DFT results

Q: What does RPBE ΔSCF on r2SCAN+rVV10 geometries give for an In atom (in C2H6In; bonded to 2 C, and to 3 Pt of the surface) of the adsorbed product of the step InMe3 → InMe2* + Me* on Pt(111) (clean surface) (θ = 0.94 nm⁻²) (remark: not checked against measurements; the program warned about the relaxation's electronic state; the product may have lower forms)?
A: The work-function-corrected In 3d5/2 core-level shift relative to In bonded to 3 C in gaseous InMe3 (adsorbate-free surface Φ added) is -1.49 eV.

Q: What does r2SCAN+rVV10 give for the reaction O-H* + AlMe2(OiPr) → O-AlMe(OiPr)* + CH4 (first ligand exchange) on hydroxylated monoclinic-phase ZrO2(-111) at 4.5 bridging OH per nm² (periodic cell with a 1.33 nm² cross section)?
A: The ZPE correction to the activation energy relative to the adsorbed state is -0.12 eV, the ΔZPE‡ relative to the separated reactants is -0.07 eV and the ZPE(separated products) − ZPE(separated reactants) is 0.00 eV.